With rev-vdW-DF2 on r2SCAN+rVV10 geometries, we obtain for one H2O molecule in Si$_{30}$B$_{8}$O$_{72}$ model of borosilicate glass with four B for every 15 Si (at one cell's bottleneck, in a ring of 6 Si, 2 B and 8 O atoms, centred 2.18 Å from the nearest atom of the undisturbed glass, closest contact H to O 1.62 Å) (remark: not checked against measurements; the glass is a bond-switching model) an overall permeation barrier along the optimal minimum-energy path (MEP) through the glass, referenced to the isolated gas species of 0.44 eV and an E$_{TS}$ − E$_{min}$ for diffusion (TS: highest point of the easiest path through the glass, min: lowest-energy site) of 0.96 eV. Calculations on Pd on Zn's site in wurtzite ZnO [P63mc] (charge +2, spin 1, about C3v symmetry, nucleus: O with 4 Zn at 1.94 to 1.98 Å, 4.97 Å from the atom with the most spin, mean of 6 alike) with DFT-HSE06 yield a ¹⁷O A-tensor eigenvalue of smallest magnitude of -0.17 MHz, a ¹⁷O principal hyperfine coupling constant (middle by magnitude) of -0.21 MHz, an oxygen-17 hyperfine interaction tensor eigenvalue farthest from zero of -3.65 MHz and a core correction A$_{1c}$ to the ¹⁷O Fermi-contact hyperfine coupling of 0.92 MHz. With r2SCAN+rVV10, we obtain for a rearranged form of bare β-Ga2O3(010), after adsorbing 7.3 HBr per nm² (1.37 nm² cell) (remark: a rebuilt layer, which a real surface needn't reach; from a provisional projection) an average ICOHP of the intact Ga–O back bonds before surface modification (lifted surface Ga bonded to 3 added Br) of -6.73 eV and a post-modification average ICOHP of the intact back-bonds to O from a raised surface Ga coordinated to 3 added Br of -4.09 eV. Calculations on GaAlAs$_{2}$:Se (P-4m2, 6.25% of As sites, [Se] = 1.4×10²¹ cm⁻³) (chemically ordered alloy, periodic neutral impurities, r2SCAN lattice of the undoped host, spin-orbit coupling neglected) with DFT-r2SCAN (remark: not checked against measurements) yield an energy of the lowest split conduction-band-edge level in the doped crystal relative to the undoped edge of -0.168 eV, a Bloch spectral weight of the lowest-lying level of the split CB edge of 48 %, a ΔE$_{C}$ on doping, 2nd-lowest sublevel of the split edge of -0.059 eV and a spectral weight of the second-lowest CBM-derived level of 50 %. With RPBE on rescaled r2SCAN geometries, we obtain for the B-O pair (interstitial B and interstitial O) in Mo [Im-3m] (108-site supercell, 2.92 Å apart, sharing 1 host neighbour, B beside 6 Mo, O beside 5 Mo) (remark: not checked against measurements; the interaction reaches far, so further shells and periodic images may matter) a binding energy (positive for attraction) of 0.477 eV. Calculations on the reaction O-AlMeCl* + H → O-AlCl* + CH4 (ligand's removal by a hydrogen atom; following O-H* + AlMe2Cl → O-AlMeCl* + CH4; the grafted Al is bonded to one O and one OH of the surface) on hydroxylated α-cristobalite SiO$_{2}$(101) (single silanols, 4.9 OH/nm²) (periodic cell with a 1.63 nm² cross section) with r2SCAN+rVV10 yield a ZPE correction to the activation energy relative to the adsorbed state of 0.07 eV, a ZPE(TS) − ZPE(separated reactants) of 0.09 eV, a ΔZPE of adsorption prior to reaction of 0.02 eV and a zero-point vibrational energy (ZPVE) correction to the energy of reaction, from separated reactants to separated products of 0.24 eV. With r2SCAN+rVV10//rev-vdW-DF2, we obtain for AlCl2F on Al/Ir-terminated IrAl(110) with 11.7 preadsorbed F atoms/nm² (1.02 nm² cell) (remark: the same calculation in rev-vdW-DF2 missed its lab check on clean surfaces; the surface itself rearranges; an adsorbed state may be short-lived; the layer has a lower arrangement that the search missed; may include a further rebuilding of the surface) an E$_{ads}$ (negative if bound) of -2.22 eV. With LAK on r2SCAN geometries, we obtain for an In atom (neighbours O at 2.10, 2.10, 2.12, 2.12 and 2.13 Å; nearest metal Ga at 3.23 Å; 4.43 Å from the defect) at an O vacancy holding one H (charge 0; as H on metal; the missing O was bonded to 3 Ga and 1 Zn; nearest metals Ga at 1.7 Å, Ga at 1.9 Å, Ga at 2.5 Å, Zn at 2.7 Å and Ga at 3.6 Å) in amorphous oxide with a metal composition of In:Ga:Zn = 1:4:1 (remark: a learned potential made the glass; it may ionize in a larger cell; this form is never the stable one in HSE06) an integrated s spin density within the atom's PAW sphere of 0.002 electrons, a p-projected spin density integrated over the atomic PAW sphere of 0.000 electrons and an on-site d spin population (PAW sphere) of 0.000 electrons. With r2SCAN+rVV10, we obtain for a shorted capacitor of polar (Pca21) ZrO2 (001) between Mo(110) electrodes (8 cation planes thick, bcc Mo strained to fit the film, abrupt single-domain model, polarization counted from cubic fluorite, with 1/2 O removed and 1/2 N added for each outermost cation at its top interface, polarized away from the top interface, at the interface that the polarization points away from) (remark: not checked against measurements) a maximum protrusion of film oxygen beyond the film's outermost cations of 1.69 Å. With binary-encounter-Bethe (BEB) theory on Hartree-Fock orbitals with an ωB97M-V threshold, we obtain for gaseous PMe2(SiMe3) (name: dimethyl(trimethylsilyl)phosphine) (remark: not checked against measurements) an electron ionization (EI) cross-section peak energy of 68 eV. With r2SCAN+rVV10, we obtain for the reconstructed clean β-Si$_{3}$N$_{4}$(0001) surface after adsorption of 2.7 Cl/nm² (lateral cell area of 1.50 nm²) (remark: a rebuilt layer, which a real surface needn't reach) an average Bader charge, before surface modification, on surface Si atoms that receive 1 added Cl of 3.11 e, an average Bader charge on surface Si atoms with 1 added Cl, after surface modification of 3.16 e, an average initial length of the Si–N back bonds left unbroken by the modification, for surface Si atoms that bond to 1 added Cl of 1.739 Å and a mean Si–N back-bond length after modification, intact back bonds of surface Si bonded to 1 added Cl of 1.735 Å. Calculations on a Ge DB (Si3≡Ge•) near the relaxed-Si$_{0.75}$Ge$_{0.25}$(001)/SiO$_{2}$ interface (0.5 Å into the Si0.75Ge0.25 from interface 2, total charge 0, reaction: Ge• + H2O → Ge-OH + H) with RPBE + transition-state theory with a kT/h prefactor (remark: one path at one site in one model; the released atom ends up bonded, not free; the reactants have a lower arrangement; not checked against measurements) yield a log10 of the ZPE-corrected forward rate constant in s⁻¹ at 125 °C of 3.4 and a log10 of the ZPE-corrected forward rate constant in s⁻¹ at 400 °C of 7.5. Calculations on an O atom (bonded to 2 In and 1 Zn; to 2 In and 2 Zn without the defect; 3.86 Å from the defect) at an O vacancy (charge +2; the missing O was bonded to 2 In and 1 Zn; nearest metals In at 2.1 Å, Zn at 2.2 Å, In at 2.3 Å, Zn at 2.6 Å and Zn at 3.2 Å) in amorphous indium-zinc oxide (1:2 In:Zn) with HSE06 on r2SCAN geometries (remark: such values missed their lab check; a learned potential made the glass) yield a NQCC C_Q for ¹⁷O of 4.49 MHz. Calculations on a free-standing (001) slab of antipolar orthorhombic (Pbca) HfO$_{2}$ with 6 cation layers (orientation indexed to a 10.0 × 5.2 × 5.0 Å cell, clean slab, 1 substitutional Al at Hf sites with 1 interstitial H in each 52 Å² lateral cell, dopants in cation layer 1 from the surface) with r2SCAN on r2SCAN+rVV10 geometries (remark: the same calculation in r2SCAN+rVV10 missed its lab check) yield a segregation energy E$_{seg}$ relative to the slab centre (negative = favourable) of -2.132 eV per Al. With LAK on r2SCAN geometries, we obtain for a Ga atom (bonded to 5 O; 3.33 Å from the defect) (the lower in coupling of 2 such) at interstitial H (charge +1; as a hydroxyl; nearest metals Ga at 2.3 Å, Ga at 2.5 Å, Ga at 2.6 Å, In at 2.8 Å and In at 2.9 Å) in amorphous indium-gallium oxide (1:2 In:Ga) (remark: such values missed their lab check; a learned potential made the glass) a gallium-71 quadrupolar coupling C_Q of -12.9 MHz. Calculations on a Ge monovacancy in α-quartz GeO$_{2}$ (total magnetic moment 0 μB for q = 0 and 1 μB for q = -1, metastable configuration at q = 0) with DFT-HSE06 (remark: a lower electronic state was found; it has rearranged away from the named sites; one charge is never the lowest (negative U); one vibration describes it poorly; such barriers missed their lab check, and real ones can be far lower) yield an E$_{b}$,p (classical, CC diagram, q = -1 before capture) of 0.08 eV. With r2SCAN+rVV10, we obtain for the reaction OH* + H2O2 → OOH* + H2O (surface group's replacement) on a-InGaZnO$_{4}$ (6.9 OH/nm²) (periodic cell with a 1.16 nm² cross section) (remark: one patch of a glass that a learned potential made; charges from the smooth valence density) an atoms-in-molecules (Bader) charge on the reacting gallium in the activated complex of 1.92 e. Calculations on a Sb-for-Hf substitution in HfN [Fm$\bar{3}$m] (Δμ$_{i}$ ≤ 0 and vacancy E$_{f}$ ≥ 0 as the only bounds on the rich limits, no limits from other compounds) with optB86b-vdW on r2SCAN geometries (remark: not checked against measurements) yield a defect formation energy of dissolved Sb, Hf-rich chemical potentials, bulk Sb reference of 6.87 eV and a defect formation energy of dissolved Sb, N-rich chemical potentials, bulk Sb reference of 5.22 eV. With DFT-PBEsol, we obtain for polar orthorhombic (Pca21) Hf0.75Zr0.25O2 with Ti on 3.12% of the cation sites (stress-free, one quasi-random Hf23Zr8TiO64 cell) (remark: not checked against measurements) a ⟨ε$_{∞}$⟩ of 5.31. Calculations on an O atom (bonded to 2 In and 1 Ga; 2.84 Å from the defect) at an O vacancy holding two H (charge +2; as one H on metal and a hydroxyl; the missing O was bonded to 1 In and 2 Ga; nearest metals Ga at 1.8 Å, Ga at 2.0 Å, In at 2.6 Å, In at 3.3 Å and In at 3.3 Å) in amorphous indium-gallium oxide (2:1 In:Ga) with HSE06 on r2SCAN geometries (remark: such values missed their lab check; a learned potential made the glass; includes a lasting rearrangement of the glass) yield a NQCC C_Q for ¹⁷O of 3.56 MHz. Calculations on Nd-doped tetragonal (P42/nmc) ZrO$_{2}$ with Nd on 6.25% of cation sites and compensating vacancies on 1.56% of O sites (in-plane lattice fixed to the polar phase's (111) plane at -2% biaxial strain, most stable orientation of this phase, one Zr$_{30}$Nd$_{2}$O$_{63}$ special quasirandom structure) with DFT-r2SCAN (remark: the same calculation in r2SCAN+rVV10 missed its lab check; the tetragonal cell is distorted, and is tetragonal only on average) yield a ⟨ε^S⟩, static relative permittivity of 46.2, a static relative permittivity perpendicular to the film plane, strain held fixed, 4-fold axis inclined about 55° to the normal of 66.1, a smallest principal static relative permittivity, strain-clamped of 23.0, an intermediate principal component of the static permittivity tensor (clamped) of 33.0 and a largest principal low-frequency dielectric constant, clamped (fixed strain) of 82.7. With DFT-HSE06, we obtain for a Hf–Si defect pair (Hf$_{Al}$–Si$_{Al}$) in θ-Al$_{2}$O$_{3}$ (charge -1, spin 1/2, on the Al site with 4 O at a mean 1.77 Å and the Al site with 6 O at a mean 1.93 Å, about Cs symmetry, nucleus: O with 4 Al at 1.81 to 1.99 Å, 4.21 Å from the atom with the most spin, mean of 2 alike) a p-projected spin magnetization within the atom's PAW sphere of 0.007 electrons. With r2SCAN+rVV10//rev-vdW-DF2, we obtain for the reaction SiHCl3* → SiCl3* + H* on Si-terminated TaSi2(10-12) precovered with 7.9 Br per nm² (1.53 nm² cell) (remark: the same calculation in rev-vdW-DF2 missed its lab check on clean surfaces' barriers; the surface itself rearranges; the layer has a lower arrangement that the search missed; the barrier may be too high, as the path starts above the reactants' lowest state; the layer rearranges into a higher form than its reference, and a lower one may exist; may include a further rebuilding of the surface) an intrinsic activation energy of the surface step, from the adsorbed reactant of 2.56 eV. Calculations on the reactant complex (RC) of the protolysis VCl$_{4}$(g) + CH$_{3}$OH(g) → V(CH$_{3}$O)Cl$_{3}$(g) + HCl(g) (S = 1/2) with ωB97X-D3(BJ) yield a S$_{rel}$ (298 K, 1 bar, separated reactants as zero) of -144.0 J/(mol K), a Hirshfeld partial charge summed over the first reactant's atoms of -0.21 e and a N$_{α}$ − N$_{β}$ on the first reactant fragment of 0.99.